crystal	symmetry	system	functional	result
V3RuIr2	P4/mmm	99Ru Mössbauer spectrum	r²SCAN	isomer shift against Ru metal (Ru) 0.17 mm/s; quadrupole coupling (Ru) 0.58 mm/s; field gradient Vzz (Ru) 7.49 ×10²¹ V/m²; field gradient's asymmetry (Ru) 0.00
Y2Ru2In	#71	recoil-free γ-ray resonance absorption by ruthenium-99	r²SCAN	isomer shift against Ru metal (Ru) 0.05 mm/s; quadrupole coupling (Ru) 0.08 mm/s; field gradient Vzz (Ru) 0.99 ×10²¹ V/m²; field gradient's asymmetry (Ru) 0.79
MgNbRuGa	#216	recoil-free γ-ray resonance absorption by ruthenium-99	r²SCAN	isomer shift against Ru metal (Ru) -0.18 mm/s; quadrupole coupling (Ru) 0.00 mm/s
RuSnSb6	#12	recoil-free γ-ray resonance absorption by ruthenium-99	r2SCAN+rVV10	isomer shift against Ru metal (Ru) -0.55 mm/s; quadrupole coupling (Ru) -0.13 mm/s; field gradient Vzz (Ru) -1.64 ×10²¹ V/m²; field gradient's asymmetry (Ru) 0.71
SrLaRu2O6	#31	recoil-free γ-ray resonance absorption by ruthenium-99	r²SCAN	isomer shift against Ru metal (Ru) -0.48 mm/s; quadrupole coupling (Ru) 0.17 mm/s; field gradient Vzz (Ru) 2.23 ×10²¹ V/m²; field gradient's asymmetry (Ru) 0.97
Sc2RuP	#38	recoil-free γ-ray resonance absorption by ruthenium-99	r²SCAN	isomer shift against Ru metal (Ru) -0.09 mm/s; quadrupole coupling (Ru) 0.45 mm/s; field gradient Vzz (Ru) 5.82 ×10²¹ V/m²; field gradient's asymmetry (Ru) 0.95
Zr2RuIn	#10	recoil-free γ-ray resonance absorption by ruthenium-99	r²SCAN	isomer shift against Ru metal (Ru) 0.07 mm/s; quadrupole coupling (Ru) 0.54 mm/s; field gradient Vzz (Ru) 6.98 ×10²¹ V/m²; field gradient's asymmetry (Ru) 0.27
RuGe	#62	recoil-free γ-ray resonance absorption by ruthenium-99	r²SCAN	isomer shift against Ru metal (Ru) -0.52 mm/s; quadrupole coupling (Ru) 0.45 mm/s; field gradient Vzz (Ru) 5.78 ×10²¹ V/m²; field gradient's asymmetry (Ru) 0.49